monoclinic Cs2Al2P2S in #12; DFT (LDA); calculated E_gap 1.69 eV